Computed values

CuTe2Br (P21/c) was studied in r²SCAN+rVV10, where its 4p-projected electron count per Br site in the occupied bands equals 5.6 and its VBM-referenced center of mass of the occupied Br 4p partial DOS equals -3.01 eV. Ba2CoRhO6 (I4/mmm) was studied in r²SCAN+U, where its 5p-projected electron count per Ba site in the occupied bands equals 5.9, its barium 5p band centre (filled states only, Fermi level at zero) equals -10.82 eV, its 3d-projected electron count per Co site in the occupied bands equals 6.9, its cobalt 3d band centre (filled states only, Fermi level at zero) equals -5.07 eV, its 4d-projected electron count per Rh site in the occupied bands equals 6.7 and its rhodium 4d band centre (filled states only, Fermi level at zero) equals -4.44 eV.